Relaxed structures from a DFT study of an O vacancy near the interface of SiO2 on relaxed Si0.5Ge0.5(001)

They can include metastable forms and reference structures, such as a clean host or a free molecule. Learned potentials proposed many of the starting structures, and made any amorphous part.

A periodic cell (Ge47H4O71Si89, charge +1, net moment 1 μB), relaxed in r2SCAN:
211
Lattice="11.1006 0 0 0 11.1006 0 0.0499 0.6202 30.3851" pbc="T T T"
O 10.477 5.53 0.128
O 10.98 0.369 0.346
O 5.379 9.195 0.409
O 3.547 10.976 0.441
Ge 6.658 1.157 0.513
Ge 1.702 7.331 0.48
Si 4.709 4.794 0.7
Si 6.633 6.315 0.744
Si 0.98 1.493 0.799
Si 9.947 10.287 0.816
Si 9.532 4.455 0.888
Si 5.862 8.318 1.711
Si 2.734 0.334 1.821
Ge 5.646 2.934 1.91
Si 2.864 5.747 1.886
Ge 0.124 8.569 1.933
Si 8.244 0.173 2.056
Ge 10.977 3.045 2.117
Si 8.217 5.657 2.325
Ge 4.247 7.19 3.232
Ge 4.15 1.596 3.29
Si 1.47 4.384 3.307
Si 6.998 9.744 3.304
Si 1.55 9.904 3.295
Ge 9.752 7.178 3.353
Ge 9.611 1.575 3.465
Si 6.955 4.17 3.539
Ge 0.059 0.125 4.709
Si 2.805 2.993 4.716
Ge 0.052 5.718 4.733
Ge 5.53 5.685 4.744
Si 2.875 8.537 4.708
Ge 5.552 11.182 4.656
Si 8.385 8.522 4.779
Si 8.335 2.924 4.938
Ge 1.457 1.559 6.103
Si 4.139 4.33 6.143
Ge 1.486 7.124 6.099
Ge 7.019 7.068 6.118
Si 4.183 9.877 6.123
Si 9.752 9.878 6.137
Ge 6.953 1.453 6.164
Si 9.754 4.344 6.162
Ge 5.563 2.944 7.528
Ge 0.06 2.963 7.533
Si 2.792 5.691 7.532
Si 8.371 5.678 7.548
Ge 0.062 8.515 7.533
Ge 5.604 8.512 7.51
Si 2.815 11.234 7.515
Si 8.371 11.199 7.545
Ge 4.162 1.532 8.928
Ge 9.735 1.533 8.902
Si 1.455 4.321 8.919
Si 7.009 4.293 8.91
Ge 4.181 7.093 8.891
Ge 9.737 7.09 8.923
Si 1.473 9.871 8.923
Si 7.011 9.852 8.916
Si 8.38 2.932 10.304
Si 2.812 2.965 10.31
Ge 0.04 5.655 10.328
Ge 5.584 5.668 10.296
Si 2.834 8.491 10.314
Si 8.349 8.495 10.304
Ge 0.055 11.232 10.323
Ge 5.609 11.222 10.321
Ge 7.035 1.541 11.723
Ge 1.474 1.567 11.719
Si 4.17 4.317 11.688
Si 9.723 4.282 11.702
Ge 1.491 7.046 11.707
Ge 6.99 7.083 11.695
Si 4.205 9.845 11.692
Si 9.711 9.852 11.659
Ge 11.104 8.46 13.009
Ge 0.053 2.977 13.14
Ge 5.611 3.009 13.076
Si 8.34 5.643 13.056
Ge 5.572 8.473 13.131
Si 2.874 11.235 13.056
Si 8.393 11.192 13.104
Si 2.835 5.622 13.151
Si 1.431 9.847 14.29
Ge 9.746 6.979 14.416
Ge 4.279 1.545 14.456
Ge 9.733 1.538 14.494
Si 6.954 4.4 14.514
Si 7.055 9.79 14.479
Si 1.478 4.286 14.593
Ge 4.163 7.049 14.567
Si 8.317 2.989 15.791
Si 8.413 8.376 15.824
Si 2.663 8.489 15.761
Ge 0.108 11.178 15.785
Si 2.841 2.831 15.924
Ge 5.727 11.204 15.855
Ge 0.076 5.721 15.97
Ge 5.632 5.769 16.076
Ge 3.759 10.228 16.91
Si 2.015 0.815 17.006
Si 10.205 9.381 16.968
Si 0.855 7.739 17.103
Si 7.124 1.554 17.185
Si 4.201 4.246 17.291
Ge 9.685 4.258 17.29
Si 7.166 7.153 17.457
H 10.573 3.224 17.997
O 8.365 0.922 18.083
O 3.206 5.086 18.347
O 6.449 8.334 18.387
H 3.957 9.837 18.366
Si 5.46 2.61 18.454
O 9.809 9.841 18.503
O 1.799 0.727 18.66
O 1.058 7.648 18.75
O 4.288 1.53 18.851
Si 8.576 5.744 18.851
Si 8.914 10.992 19.205
O 0.758 5.19 19.475
O 9.748 6.718 19.47
Si 2.841 1.566 19.581
O 2.174 3.02 19.584
Si 2.256 4.606 19.582
Si 0.238 6.698 19.78
Si 6.571 9.063 19.829
O 7.588 10.311 19.843
O 6.135 3.074 19.853
O 7.884 4.994 20.135
O 9.838 0.662 20.304
O 5.115 9.594 20.333
Si 6.591 4.283 20.81
O 5.403 5.373 20.866
O 7.085 7.962 20.915
O 2.819 5.053 21.021
O 3.089 1.089 21.086
O 3.801 7.444 21.08
O 0.544 7.122 21.302
Si 4.058 5.921 21.55
Si 4.284 8.909 21.556
Si 10.371 11.382 21.795
O 3.007 9.761 22.014
O 9.824 9.879 22.009
O 0.867 11.361 22.066
O 6.856 3.6 22.245
Si 2.469 11.272 22.252
Si 6.792 7.944 22.51
O 5.364 8.688 22.766
O 9.726 1.277 22.877
Si 0.456 6.887 22.895
O 6.787 6.424 23.032
O 4.109 5.797 23.161
O 10.944 5.44 23.263
O 7.934 8.682 23.337
Si 9.473 9.1 23.369
O 1.888 7.068 23.612
O 10.536 7.928 23.56
O 3.015 0.653 23.695
Si 6.475 3.086 23.735
O 5.064 2.306 23.831
O 7.559 1.986 24.203
Si 9.169 1.971 24.218
O 9.67 3.478 24.215
Si 3.134 6.347 24.336
Si 10.033 4.991 24.52
Si 7.096 5.909 24.542
O 9.568 10.033 24.644
Si 3.996 1.456 24.705
O 6.493 4.409 24.688
O 8.696 5.877 24.714
O 2.686 5.094 25.236
O 3.886 7.422 25.276
O 3.086 2.515 25.509
O 9.678 1.28 25.593
O 6.459 6.971 25.596
O 4.697 11.585 25.818
O 10.863 5.098 25.896
Si 10.097 10.851 25.884
O 0.607 10.711 26.012
Si 3.13 3.934 26.255
Si 5.129 7.599 26.3
O 5.218 9.162 26.72
O 4.574 4.225 26.919
Si 4.483 10.568 27.076
O 9.44 10.236 27.235
O 2.888 10.346 27.266
Si 1.412 10.946 27.399
O 2.133 3.891 27.502
Si 10.604 5.063 27.479
O 1.342 1.414 27.723
O 4.908 6.736 27.658
O 9.104 5.585 27.82
O 10.791 3.555 28.085
Si 5.128 5.185 28.086
O 6.681 4.758 28.243
O 0.573 6.08 28.166
Si 1.165 2.897 28.295
O 5.005 11.148 28.523
Si 10.147 9.704 28.584
O 0.612 10.165 28.577
O 10.19 8.111 28.787
Si 7.963 5.425 28.946
Si 0.171 7.055 29.394
O 4.398 4.997 29.526
O 7.449 6.822 29.642
H 7.444 2.308 29.677
O 9.33 10.342 29.823
O 1.579 2.877 29.855
O 8.567 4.462 30.129
Si 5.055 11.264 30.157
H 2.785 8.958 30.367

A periodic cell (Ge47H4O71Si89), relaxed in r2SCAN:
211
Lattice="11.1006 0 0 0 11.1006 0 0.0499 0.6202 30.3851" pbc="T T T"
O 10.477 5.5 0.113
O 10.962 0.365 0.329
O 5.366 9.191 0.42
O 3.534 10.975 0.438
Ge 6.653 1.154 0.524
Ge 1.697 7.321 0.483
Si 4.703 4.783 0.708
Si 6.617 6.309 0.744
Si 0.963 1.481 0.807
Si 9.935 10.281 0.818
Si 9.523 4.443 0.895
Si 5.856 8.307 1.717
Si 2.719 0.332 1.821
Ge 5.643 2.93 1.914
Si 2.862 5.74 1.885
Ge 0.12 8.569 1.925
Si 8.241 0.162 2.058
Ge 10.971 3.036 2.116
Si 8.209 5.654 2.315
Ge 4.249 7.179 3.237
Ge 4.144 1.588 3.29
Si 1.467 4.377 3.308
Ge 9.751 7.174 3.348
Si 6.993 9.736 3.308
Si 1.55 9.896 3.297
Ge 9.61 1.565 3.471
Si 6.956 4.165 3.543
Ge 5.55 11.178 4.646
Ge 0.06 0.119 4.7
Si 2.806 2.989 4.708
Ge 0.054 5.718 4.718
Ge 5.534 5.671 4.739
Si 2.876 8.532 4.699
Si 8.393 8.518 4.768
Si 8.34 2.919 4.927
Ge 1.46 1.556 6.097
Si 4.139 4.325 6.144
Ge 1.487 7.122 6.095
Ge 7.025 7.064 6.109
Si 4.186 9.874 6.117
Si 9.755 9.876 6.136
Ge 6.954 1.452 6.158
Si 9.757 4.344 6.151
Ge 5.573 2.942 7.513
Ge 0.064 2.968 7.506
Si 2.794 5.689 7.514
Si 8.381 5.676 7.528
Ge 0.071 8.515 7.519
Ge 5.615 8.512 7.483
Si 2.821 11.233 7.497
Si 8.376 11.201 7.526
Ge 4.17 1.532 8.915
Ge 9.743 1.542 8.882
Si 1.452 4.323 8.903
Si 7.021 4.295 8.898
Ge 4.193 7.096 8.871
Ge 9.744 7.089 8.911
Si 7.02 9.848 8.898
Si 1.483 9.874 8.913
Si 8.396 2.938 10.281
Si 2.814 2.969 10.273
Ge 0.048 5.657 10.309
Ge 5.6 5.677 10.264
Si 2.855 8.495 10.286
Si 8.361 8.496 10.279
Ge 0.068 11.247 10.289
Ge 5.621 11.216 10.29
Si 4.17 4.328 11.641
Si 9.724 9.869 11.621
Ge 7.053 1.531 11.69
Ge 1.488 1.576 11.697
Si 9.731 4.29 11.694
Ge 1.514 7.05 11.681
Ge 7.003 7.087 11.683
Si 4.222 9.847 11.677
Ge 0.041 8.498 12.946
Ge 5.602 3.001 12.99
Si 8.353 5.652 13.048
Si 2.889 11.243 13.028
Ge 0.074 2.986 13.114
Si 2.864 5.631 13.124
Ge 5.593 8.482 13.117
Si 8.415 11.192 13.079
Si 1.454 9.859 14.274
Ge 4.304 1.555 14.415
Si 6.923 4.365 14.444
Ge 9.789 7.042 14.362
Ge 9.775 1.53 14.469
Si 7.088 9.792 14.47
Si 1.52 4.279 14.562
Ge 4.192 7.051 14.563
Si 8.314 2.959 15.713
Si 2.696 8.506 15.745
Si 8.434 8.369 15.827
Ge 0.146 11.188 15.78
Ge 5.763 11.229 15.811
Si 2.88 2.834 15.899
Ge 0.175 5.774 15.919
Ge 5.67 5.749 16.055
Ge 9.088 5.017 16.668
Ge 3.811 10.247 16.875
Si 2.07 0.823 16.993
Si 10.215 9.402 16.955
Si 0.88 7.785 17.092
Si 7.13 1.581 17.165
Si 4.21 4.263 17.272
Si 7.231 7.089 17.468
O 8.358 0.946 18.084
O 3.19 5.087 18.328
O 6.463 8.334 18.345
H 4.011 9.871 18.334
Si 5.51 2.681 18.447
H 9.165 4.636 18.467
O 9.814 9.866 18.492
O 1.893 0.724 18.655
O 1.074 7.668 18.745
O 4.367 1.634 18.992
Si 8.471 5.915 19.147
Si 8.899 11.002 19.192
O 0.72 5.203 19.424
Si 2.218 4.614 19.546
Si 2.869 1.605 19.604
O 2.135 3.029 19.569
O 9.762 6.814 19.555
O 6.355 3.22 19.732
Si 0.263 6.721 19.781
Si 6.556 9.059 19.784
O 7.577 10.308 19.828
O 9.816 0.664 20.308
O 5.099 9.588 20.302
O 7.908 5.169 20.484
Si 6.582 4.319 20.881
O 5.326 5.324 20.873
O 7.056 7.964 20.896
O 2.75 5.074 20.997
O 3.046 1.137 21.125
O 3.779 7.446 21.075
O 0.607 7.102 21.309
Si 3.995 5.918 21.543
Si 4.264 8.918 21.527
Si 10.337 11.375 21.797
O 2.988 9.777 21.976
O 9.798 9.867 22.002
O 0.832 11.356 22.085
O 6.748 3.526 22.266
Si 2.436 11.276 22.258
Si 6.758 7.946 22.492
O 5.339 8.706 22.744
O 9.669 1.256 22.881
Si 0.444 6.863 22.895
O 6.728 6.427 23.029
O 10.929 5.412 23.25
O 4.048 5.785 23.151
O 7.904 8.672 23.326
Si 9.447 9.08 23.357
O 10.492 7.892 23.522
O 2.977 0.62 23.717
O 1.846 7.061 23.664
Si 6.423 3.061 23.779
O 5.02 2.278 23.884
O 7.526 1.982 24.247
Si 9.137 1.952 24.231
O 9.653 3.454 24.219
Si 3.106 6.331 24.353
Si 10.01 4.973 24.508
Si 7.064 5.907 24.534
O 9.564 9.996 24.642
Si 3.947 1.421 24.739
O 6.452 4.411 24.692
O 8.667 5.856 24.673
O 2.681 5.069 25.249
O 3.879 7.403 25.277
O 3.036 2.485 25.535
O 9.656 1.246 25.593
O 6.451 6.97 25.598
O 4.662 11.553 25.839
O 10.833 5.099 25.885
Si 10.082 10.818 25.888
O 0.592 10.691 26.02
Si 3.11 3.908 26.275
Si 5.113 7.577 26.311
O 5.19 9.137 26.744
O 4.561 4.179 26.93
Si 4.458 10.544 27.107
O 9.421 10.204 27.233
O 2.862 10.33 27.293
Si 1.387 10.936 27.414
O 2.112 3.885 27.518
Si 10.583 5.062 27.473
O 1.312 1.408 27.717
O 4.889 6.695 27.651
O 9.082 5.579 27.811
O 10.77 3.552 28.071
Si 5.119 5.148 28.095
O 0.555 6.082 28.147
O 6.675 4.734 28.236
Si 1.139 2.888 28.304
O 4.994 11.134 28.536
Si 10.122 9.687 28.596
O 0.584 10.158 28.585
O 10.174 8.096 28.795
Si 7.95 5.411 28.95
Si 0.167 7.042 29.397
O 4.393 4.968 29.531
O 7.428 6.808 29.632
H 7.432 2.285 29.674
O 9.305 10.336 29.824
O 1.558 2.867 29.856
O 8.561 4.45 30.125
Si 5.048 11.262 30.176
H 2.775 8.941 30.346

A periodic cell (Ge47H4O71Si89), relaxed in HSE06:
211
Lattice="11.1006 0 0 0 11.1006 0 0.0499 0.6202 30.3851" pbc="T T T"
O 10.447 5.546 0.149
O 10.963 0.359 0.358
O 5.378 9.188 0.421
Ge 6.657 1.152 0.526
Ge 1.699 7.319 0.516
O 3.55 10.965 0.453
Si 4.712 4.8 0.73
Si 0.97 1.478 0.793
Si 6.627 6.314 0.777
Si 9.944 10.272 0.838
Si 9.521 4.458 0.918
Si 5.858 8.315 1.728
Si 2.724 0.334 1.821
Ge 5.646 2.929 1.919
Si 2.868 5.742 1.912
Ge 0.123 8.566 1.956
Si 8.242 0.159 2.065
Ge 10.986 3.041 2.112
Si 8.208 5.652 2.349
Ge 4.141 1.593 3.298
Si 1.47 4.377 3.325
Ge 4.249 7.19 3.252
Si 6.992 9.739 3.319
Si 1.554 9.906 3.312
Ge 9.748 7.176 3.375
Ge 9.612 1.572 3.469
Si 6.95 4.16 3.561
Ge 0.054 0.124 4.707
Si 2.802 2.988 4.722
Ge 0.05 5.712 4.736
Ge 5.529 5.674 4.749
Si 2.875 8.54 4.713
Ge 5.545 11.178 4.654
Si 8.384 8.521 4.785
Si 8.341 2.916 4.938
Ge 1.453 1.555 6.11
Ge 1.483 7.123 6.106
Ge 7.016 7.064 6.125
Si 4.18 9.878 6.134
Si 9.747 9.88 6.144
Ge 6.949 1.449 6.166
Si 4.131 4.328 6.153
Si 9.751 4.341 6.17
Ge 5.564 2.941 7.518
Ge 0.057 2.962 7.527
Si 2.786 5.687 7.526
Si 8.37 5.673 7.542
Ge 0.06 8.515 7.525
Ge 5.603 8.512 7.501
Si 2.81 11.231 7.51
Si 8.367 11.198 7.537
Ge 4.157 1.534 8.925
Ge 9.731 1.532 8.9
Si 1.45 4.32 8.92
Si 7.007 4.292 8.909
Ge 4.176 7.093 8.887
Ge 9.732 7.091 8.92
Si 1.47 9.871 8.923
Si 7.01 9.851 8.914
Si 8.378 2.933 10.289
Si 2.809 2.967 10.296
Ge 0.035 5.654 10.313
Ge 5.58 5.667 10.277
Si 2.831 8.493 10.298
Si 8.346 8.496 10.29
Ge 0.052 11.231 10.31
Ge 5.606 11.222 10.303
Si 9.707 9.853 11.648
Ge 7.033 1.541 11.71
Ge 1.472 1.569 11.71
Si 4.166 4.319 11.675
Si 9.716 4.283 11.691
Ge 1.487 7.047 11.695
Ge 6.985 7.082 11.684
Si 4.2 9.848 11.679
Si 8.336 5.642 13.037
Ge 11.101 8.463 12.988
Si 2.872 11.234 13.038
Ge 0.049 2.982 13.12
Ge 5.608 3.012 13.051
Si 2.832 5.623 13.13
Ge 5.567 8.476 13.111
Si 8.39 11.191 13.082
Si 1.429 9.848 14.273
Ge 4.278 1.548 14.435
Ge 9.742 6.984 14.397
Ge 9.727 1.541 14.472
Si 6.952 4.398 14.494
Ge 4.156 7.053 14.55
Si 7.054 9.792 14.46
Si 1.476 4.291 14.572
Si 2.652 8.491 15.745
Si 8.311 2.985 15.77
Si 8.411 8.38 15.804
Ge 0.109 11.184 15.757
Ge 5.727 11.208 15.831
Si 2.838 2.835 15.895
Ge 0.073 5.726 15.944
Ge 5.631 5.769 16.049
Si 10.204 9.391 16.942
Ge 3.755 10.235 16.883
Si 2.017 0.825 16.976
Si 0.842 7.742 17.086
Si 7.117 1.558 17.171
Si 4.199 4.242 17.259
Ge 9.689 4.253 17.259
Si 7.17 7.146 17.429
H 10.572 3.223 17.98
O 8.339 0.937 18.102
O 3.21 5.074 18.327
H 3.951 9.846 18.342
Si 5.449 2.612 18.424
O 6.458 8.317 18.375
O 9.81 9.867 18.474
O 1.795 0.743 18.632
O 1.035 7.64 18.737
O 4.28 1.529 18.818
Si 8.573 5.729 18.817
Si 8.91 10.996 19.195
O 0.764 5.18 19.455
O 9.74 6.689 19.464
Si 2.841 1.567 19.553
O 2.183 3.022 19.588
Si 2.262 4.605 19.561
O 6.099 3.077 19.835
Si 0.229 6.679 19.763
Si 6.576 9.05 19.809
O 7.6 10.288 19.834
O 7.863 4.976 20.091
O 9.829 0.655 20.311
O 5.121 9.586 20.308
Si 6.58 4.275 20.784
O 5.403 5.371 20.875
O 7.076 7.954 20.903
O 2.822 5.067 20.996
O 3.098 1.085 21.057
O 3.811 7.45 21.081
O 0.529 7.089 21.293
Si 4.055 5.925 21.542
Si 4.294 8.917 21.539
Si 10.385 11.391 21.794
O 3.022 9.773 21.998
O 9.853 9.892 22.032
O 0.883 11.376 22.045
O 6.86 3.589 22.216
Si 2.483 11.282 22.231
Si 6.79 7.952 22.494
O 5.373 8.711 22.748
O 9.758 1.288 22.884
Si 0.442 6.865 22.885
O 6.776 6.44 23.029
O 4.086 5.797 23.151
O 10.927 5.426 23.266
O 7.936 8.691 23.306
Si 9.476 9.093 23.369
O 10.522 7.909 23.541
O 1.867 7.048 23.613
O 3.025 0.663 23.675
Si 6.485 3.079 23.707
O 5.098 2.263 23.81
O 7.591 2.013 24.186
Si 9.197 1.965 24.231
O 9.738 3.454 24.284
Si 3.121 6.341 24.334
Si 10.033 4.99 24.539
Si 7.075 5.902 24.529
Si 4.016 1.446 24.694
O 6.462 4.406 24.65
O 8.671 5.837 24.699
O 9.55 9.985 24.67
O 2.699 5.089 25.241
O 3.879 7.417 25.266
O 3.13 2.527 25.487
O 9.662 1.236 25.596
O 6.444 6.96 25.585
O 4.693 11.572 25.816
O 10.848 5.168 25.913
Si 10.084 10.813 25.899
O 0.593 10.67 26.01
Si 3.144 3.93 26.261
Si 5.118 7.592 26.294
O 5.205 9.155 26.711
O 4.572 4.227 26.947
Si 4.477 10.561 27.081
O 9.435 10.219 27.255
O 2.881 10.346 27.255
Si 1.402 10.933 27.389
O 2.127 3.865 27.485
Si 10.594 5.072 27.495
O 4.903 6.733 27.65
O 1.32 1.406 27.67
O 9.097 5.584 27.847
O 10.782 3.545 28.041
Si 5.128 5.193 28.11
O 0.573 6.053 28.208
Si 1.147 2.878 28.27
O 6.68 4.768 28.259
O 4.995 11.129 28.528
Si 10.154 9.694 28.602
O 0.612 10.171 28.578
O 10.216 8.102 28.777
Si 7.959 5.426 28.978
Si 0.173 7.045 29.425
O 4.403 5.023 29.546
H 7.445 2.293 29.684
O 7.44 6.816 29.671
O 1.551 2.838 29.825
O 9.338 10.318 29.84
O 8.565 4.459 30.149
Si 5.054 11.254 30.17
H 2.779 8.937 30.374

A periodic cell (Ge47H4O71Si89, charge -1, net moment 1 μB), relaxed in HSE06:
211
Lattice="11.1006 0 0 0 11.1006 0 0.0499 0.6202 30.3851" pbc="T T T"
O 10.523 5.459 0.17
O 10.983 0.405 0.325
O 5.362 9.198 0.429
O 3.544 10.99 0.43
Ge 6.657 1.167 0.526
Ge 1.723 7.321 0.523
Si 4.716 4.79 0.737
Si 0.967 1.522 0.841
Si 6.623 6.318 0.769
Si 9.956 10.311 0.784
Si 9.525 4.436 0.936
Si 5.852 8.316 1.726
Si 2.728 0.348 1.814
Ge 5.654 2.936 1.931
Si 2.874 5.737 1.913
Ge 0.121 8.59 1.917
Si 8.252 0.165 2.042
Ge 10.957 3.034 2.176
Si 8.211 5.667 2.335
Ge 4.25 7.189 3.249
Ge 4.144 1.6 3.295
Si 1.467 4.388 3.33
Si 6.998 9.747 3.298
Si 1.551 9.917 3.291
Ge 9.753 7.197 3.351
Ge 9.59 1.554 3.496
Si 6.959 4.173 3.557
Ge 5.552 11.187 4.64
Ge 0.056 0.121 4.706
Si 2.801 2.997 4.716
Ge 0.049 5.735 4.725
Ge 5.532 5.68 4.742
Si 2.869 8.547 4.696
Si 8.386 8.534 4.766
Si 8.331 2.923 4.944
Ge 1.449 1.567 6.096
Si 4.128 4.34 6.143
Ge 1.478 7.141 6.099
Ge 7.015 7.082 6.103
Si 4.178 9.888 6.109
Si 9.743 9.886 6.138
Ge 6.936 1.462 6.168
Si 9.75 4.357 6.153
Ge 0.055 2.978 7.509
Ge 5.553 2.956 7.514
Si 2.784 5.701 7.511
Si 8.365 5.694 7.515
Ge 0.052 8.527 7.52
Ge 5.599 8.524 7.478
Si 2.81 11.243 7.485
Si 8.364 11.21 7.526
Ge 4.146 1.541 8.909
Ge 9.727 1.551 8.882
Si 1.447 4.335 8.902
Si 7.001 4.323 8.881
Ge 4.172 7.112 8.87
Ge 9.718 7.102 8.905
Si 1.469 9.891 8.9
Si 7.003 9.86 8.893
Si 2.802 2.976 10.277
Si 8.372 2.969 10.25
Ge 0.024 5.668 10.288
Ge 5.578 5.693 10.26
Si 2.821 8.511 10.276
Si 8.336 8.508 10.275
Ge 5.599 11.23 10.278
Ge 0.057 11.252 10.287
Ge 7.019 1.581 11.649
Si 4.156 4.338 11.643
Si 9.708 9.875 11.613
Ge 1.466 1.588 11.701
Si 9.709 4.303 11.667
Ge 1.461 7.074 11.663
Ge 6.974 7.105 11.683
Si 4.191 9.86 11.662
Ge 5.608 3.035 13.012
Si 8.334 5.654 13.02
Ge 11.077 8.477 12.978
Si 2.866 11.248 13.025
Si 8.391 11.253 12.998
Ge 0.036 3.002 13.103
Si 2.806 5.646 13.075
Ge 5.547 8.498 13.11
Si 1.42 9.857 14.262
Ge 9.726 1.547 14.45
Ge 4.267 1.587 14.404
Ge 9.694 7.022 14.405
Si 7.086 9.863 14.365
Si 1.458 4.327 14.543
Si 6.949 4.402 14.466
Ge 4.143 7.013 14.515
Si 8.313 2.996 15.734
Si 2.653 8.48 15.714
Si 8.311 8.425 15.769
Ge 0.104 11.188 15.751
Ge 5.749 11.241 15.768
Si 2.812 2.848 15.855
Ge 0.054 5.76 15.918
Ge 5.685 5.812 16.019
Ge 3.832 10.19 16.825
Si 2.049 0.805 16.937
Si 10.148 9.39 16.905
Si 6.266 8.049 16.98
Si 7.139 1.573 17.147
Si 0.82 7.768 17.068
Si 4.237 4.241 17.157
Ge 9.736 4.217 17.227
H 10.67 3.157 17.853
O 8.373 0.966 18.08
O 3.29 5.083 18.26
H 4.017 9.86 18.305
Si 5.46 2.627 18.378
O 9.794 9.87 18.453
O 1.846 0.736 18.604
O 6.646 8.204 18.608
O 1.024 7.643 18.724
O 4.349 1.505 18.837
Si 8.626 5.596 18.943
Si 8.931 11.022 19.173
O 0.858 5.146 19.376
Si 2.891 1.548 19.529
Si 2.365 4.599 19.493
O 9.796 6.59 19.533
O 2.277 3.02 19.556
Si 0.294 6.618 19.741
O 6.052 3.196 19.781
Si 6.667 9.089 19.933
O 7.622 10.38 19.869
O 9.872 0.654 20.295
O 8.018 4.843 20.283
O 5.192 9.625 20.402
Si 6.603 4.276 20.817
O 2.945 5.076 20.916
O 5.53 5.471 20.959
O 3.072 1.072 21.052
O 3.867 7.494 21.119
O 7.205 8.118 21.119
O 0.67 6.927 21.284
Si 4.118 5.962 21.536
Si 4.329 8.959 21.599
Si 10.362 11.358 21.786
O 3.017 9.779 22.022
O 9.847 9.845 22.004
O 0.852 11.373 22.084
O 6.769 3.518 22.23
Si 2.456 11.283 22.233
Si 6.821 8.096 22.677
O 9.654 1.218 22.871
Si 0.408 6.702 22.852
O 5.359 8.785 22.864
O 4.04 5.82 23.145
O 6.824 6.562 23.153
O 10.953 5.242 23.279
O 10.281 7.631 23.284
Si 9.519 9.022 23.34
O 7.927 8.887 23.538
O 2.978 0.664 23.689
Si 6.41 3.078 23.733
O 1.757 6.996 23.708
O 5.038 2.25 23.868
Si 9.132 1.873 24.242
O 7.541 2.052 24.228
Si 3.084 6.322 24.348
O 9.827 3.289 24.432
O 6.363 4.427 24.639
Si 10.055 4.856 24.569
Si 7.076 5.881 24.591
O 10.087 9.748 24.625
Si 3.963 1.411 24.731
O 8.662 5.657 24.733
O 2.724 5.041 25.249
O 3.873 7.383 25.28
O 9.47 0.99 25.546
O 3.084 2.471 25.567
O 6.462 6.913 25.69
O 4.656 11.515 25.824
O 10.872 5.144 25.926
Si 10.186 10.7 25.878
O 0.666 10.893 26.117
Si 3.149 3.9 26.292
Si 5.099 7.551 26.33
O 5.193 9.114 26.748
O 4.59 4.172 26.965
Si 4.481 10.53 27.114
O 9.511 10.019 27.181
O 2.896 10.321 27.356
O 2.149 3.894 27.534
Si 10.612 5.065 27.507
Si 1.448 10.979 27.519
O 4.846 6.69 27.678
O 1.453 1.419 27.936
O 9.112 5.571 27.856
O 10.812 3.541 28.068
Si 5.126 5.154 28.125
O 0.581 6.071 28.2
O 6.689 4.766 28.257
Si 1.192 2.933 28.375
O 5.039 11.131 28.533
Si 10.165 9.641 28.606
O 0.618 10.128 28.612
O 10.199 8.07 28.9
Si 7.966 5.423 28.982
Si 0.201 7.013 29.464
O 4.414 4.966 29.563
H 7.423 2.305 29.669
O 7.444 6.816 29.663
O 9.338 10.381 29.774
O 1.544 3.006 29.939
O 8.565 4.458 30.156
Si 5.059 11.267 30.176
H 2.799 8.926 30.354
